formula, symmetry, system, method, result
zinc-blende InP, F-43m, Be on In's site next to C on P's site, DFT-r2SCAN, lowest energy found at a separation of 4.9 Å relative to the nearest-neighbor pair (charge state -2) -0.35 eV
monoclinic ZrO2, P21/c, F on O's site next to Y on Zr's site, DFT-r2SCAN, lowest energy found at a separation of 3.61 Å relative to the nearest-neighbor pair (charge state 0) 0.26 eV; lowest energy found at a separation of 3.75 Å relative to the nearest-neighbor pair (charge state 0) 0.29 eV; lowest energy found at a separation of 3.96 Å relative to the nearest-neighbor pair (charge state 0) 0.26 eV; lowest energy found at a separation of 4.31 Å relative to the nearest-neighbor pair (charge state 0) 0.29 eV; lowest energy found at a separation of 4.57 Å relative to the nearest-neighbor pair (charge state 0) 0.28 eV; lowest energy found at a separation of 4.81 Å relative to the nearest-neighbor pair (charge state 0) 0.26 eV
β-Ga2O3, -, zinc–zinc defect pair (ZnGa–ZnGa), DFT-r2SCAN, lowest energy found at a separation of 4.34 Å relative to the nearest-neighbor pair (charge state -2) -0.06 eV
GaN, -, oxygen–sulfur defect pair (ON–SN), DFT-r2SCAN, lowest energy found at a separation of 4.5 Å relative to the nearest-neighbor pair (charge state +2) -0.11 eV